low-density non-crystalline InGaZnO4 (mass density 4.75 g/cm³), In atom (bonded to 5 O at 2.07 to 2.45 Å), defect-free, quenched sample 6 by HSE06 on r²SCAN geometries (remark: such values missed their lab check, which had only other elements; a learned potential made the glass) → indium-115 quadrupolar coupling C_Q 355 MHz